Q: What does r2SCAN+rVV10 give for Rb2Sc2UTe6 (space group C2/m)?
A: The electron mass (along a) is 3.7 m_e and the electron mass (along b) is 6.1 m_e.

Q: What does r2SCAN+U+rVV10 give for ordered Cs$_{0.5}$K$_{0.5}$TiBr$_{4}$ (space group P$\bar{1}$)?
A: The effective density of valence states at 300 K is 2.2e+20 per cm³, the distance to the next valence band of its spin is 0.01 eV and the distance to the valence top of the other spin is 1.83 eV.

Q: What does r²SCAN give for ThRu2B2 (space group Fddd)?
A: The states at the Fermi level is 0.28 per eV per atom.

Task: estimate the r²SCAN result for SrCuSi (space group P$\bar{6}$m2).
Answer: states at the Fermi level per eV per atom of its element (Sr 4d) 0.35, states at the Fermi level per eV per atom of its element (Cu 3d) 0.18 and states at the Fermi level per eV per atom of its element (Si 3p) 0.86